Computed values

triclinic Ni10Sn5P3 in P-1 by r²SCAN => compression modulus 142 GPa
tetragonal Ba2GaAl4Si3 in P-4m2 by r²SCAN => interband contribution to ε_2 at 0.5 eV 32, interband contribution to ε_2 at 0.75 eV 29, interband contribution to ε_2 at 1 eV 24, interband contribution to ε_2 at 1.25 eV 20, interband contribution to ε_2 at 1.5 eV 17, interband contribution to ε_2 at 2 eV 21
tetragonal Y2Ni4GaGe3 in P-4m2 by r²SCAN => elastic constant C11 218 GPa, elastic constant C12 65.3 GPa, elastic constant C13 111 GPa, elastic constant C33 195 GPa, elastic constant C44 64.6 GPa, elastic constant C66 41.3 GPa
AuOCl in R-3 by r²SCAN => m_n* parallel to the (001) plane 1.6 m_0, electron effective mass along c 0.79 m_0
hexagonal ScTaN2 in P6_3/mmc by HSE06 => calculated energy band gap 0.16 eV
trigonal Y2ZrZn3 in P-3m1 by r²SCAN => calculated energy band gap 0.00 eV
monoclinic Mg2Pd3O8 in C2/m by r²SCAN => modulus of rigidity (G) 52.4 GPa, tensile modulus 140 GPa, Poisson ratio 0.33, crystal density 5.60 g/cm³, bulk modulus −V(∂P/∂V) 133 GPa, universal anisotropy index (5G_V/G_R + K_V/K_R − 6) 1.4
orthorhombic Sc2GaAl2 in Amm2 by r²SCAN => ħω_p 3.50 eV, r.m.s. Fermi speed 3.96 ×10⁵ m/s, product of resistivity and mean free path 18.4 ×10⁻¹⁶ Ω m², smallest principal plasma frequency 2.80 eV, largest principal plasma frequency 4.23 eV, ρλ along the most favorable axis 16.3 ×10⁻¹⁶ Ω m²
MoPd in Pmma by r²SCAN => mean Mo Bader volume 14.2 Å³, mean Pd Bader volume 15.8 Å³
tetragonal LaNiRhGaP in P4/nmm by r²SCAN => ε_1 at 633 nm -1.2, ε″(633 nm) 15
monoclinic Ca2MgSn3Te6 in C2/m by r2SCAN+SOC => E_g (r2SCAN+SOC) 0.58 eV
Zr3PdZn3 in Imm2 by r²SCAN => electric field gradient V_zz at Pd 11.0 ×10²¹ V/m², η of the EFG at Pd 0.43, size of the Pd NMR quadrupolar coupling C_Q 175 MHz, position of the highest-frequency peak in the palladium NQR spectrum 50.9 MHz
monoclinic SrAu2(SO4)4 in C2/m by r2SCAN shifted to the HSE06 gap => photon energy hν at the 1 per micron onset of direct absorption 3.83 eV, calculated absorption threshold measured from the band-gap energy 0.23 eV, photon energy hν at the 10 per micron onset of direct absorption 4.10 eV, direct optical absorption coefficient α at λ = 589 nm 0.00 per μm, η_max of an ideal 0.5 μm thick solar cell (direct transitions only) 0.3 %
orthorhombic Mg2Rh2In in Immm by r²SCAN => electric field gradient V_zz at In 25.6 ×10²¹ V/m², η of the EFG at In 0.75, size of the In NMR quadrupolar coupling C_Q 478 MHz, position of the highest-frequency peak in the indium NQR spectrum 75.9 MHz
monoclinic CrFe5 in C2/m by r²SCAN => elastic constant C44 108 GPa, elastic constant C55 91.5 GPa, elastic constant C66 108 GPa, elastic constant C15 -25.9 GPa, elastic constant C25 0.8 GPa, elastic constant C35 26.6 GPa
orthorhombic KZrVF7 in Pnna by r2SCAN+U shifted to the HSE06 gap => a-axis refractive index at 589 nm 1.56, RI at 589 nm (along b) 1.56, refractive index along the c axis at 589 nm 1.55